Simulation summary

compound  symmetry  theory  result
Sc2S2Te  P-3m1  LDA  average volume per atom 21.4 Å³/atom
NbVN  #129  PBEsol  density of states within about 0.2 eV of the Fermi energy 0.464 states/eV per atom; VRH shear modulus G 159.7 GPa; Young's modulus E in the Hill approximation 403.6 GPa; elastic modulus C11 508.1 GPa; elastic modulus C12 210.8 GPa; elastic modulus C13 159.6 GPa
MgAg2GeS4  #82  PBEsol  average electron effective mass 0.18 m_0
MnNiIrSn  #47  PBEsol+DMFT  highest long-lived on-site d-electron moment in the paramagnetic (PM) phase 3.538 Bohr magnetons; largest instantaneous d-electron local moment 3.688 Bohr magnetons